compound, space group, case, functional, remark, result
BaGa2Si2, Cmcm, -, PBEsol, without LO-TO splitting, highest optical phonon frequency at Γ 382 cm^-1
Na3Ba3As2Bi, -, "(10-10)-oriented slab, about 7 Å thick (on the ordered crystal's own axes)", r2SCAN, -, ionization potential 2.3 eV
K2PuCl6, C2/m, "F incorporated on the Cl sublattice (2-fold site), 1 in 24", HSE06, doubtful, calculated max. energy gap near E_F 3.269 eV; calculated gap between the highest occupied and lowest unoccupied levels 3.269 eV
CaP2, P2_1/m, -, MACE-MPA-0 (machine-learned potential), -, K_0 52 GPa